Computed values

Formula, Symmetry, Theory, Electric field gradient V_zz at Li [×10²¹ V/m²], Electric field gradient V_zz at Sr [×10²¹ V/m²], Sr quadrupolar asymmetry parameter η_Q, Magnitude of the Sr quadrupole coupling constant [MHz], Highest ν_NQR(Sr) [MHz], Electric field gradient V_zz at Ag [×10²¹ V/m²]
Li2SrAg2Sb2, "R-3m, #166", r2SCAN meta-GGA, 0.00, 0.12, 0.00, 0.898, 0.150, 13.8